gaseous HfH2F2⁻, doublet, anion of: difluorodihydridohafnium | ωB97X-D3(BJ) | r(Hf-H) (center to ligand) 1.925 angstrom | r(Hf-F) (center to ligand) 1.970 angstrom | θ_F-Hf-F 131 degrees | θ_F-Hf-H 99 degrees | θ_H-Hf-H 136 degrees
gaseous HfH2⁺, doublet, cation of: hafnium dihydride | ωB97X-D3(BJ) | r(Hf-H) (center to ligand) 1.786 angstrom | θ_H-Hf-H 104 degrees
gaseous HfHCl2, name: dichlorohydridohafnium | ωB97X-D3(BJ) | Hf–H separation 1.874 angstrom | r(Hf-Cl) (center to ligand) 2.332 angstrom | θ_Cl-Hf-Cl 126 degrees | θ_Cl-Hf-H 117 degrees
gaseous HfHCl2⁻, singlet, anion of: dichlorohydridohafnium | ωB97X-D3(BJ) | Hf–H separation 1.943 angstrom | r(Hf-Cl) (center to ligand) 2.395 angstrom | θ_Cl-Hf-Cl 132 degrees | θ_Cl-Hf-H 114 degrees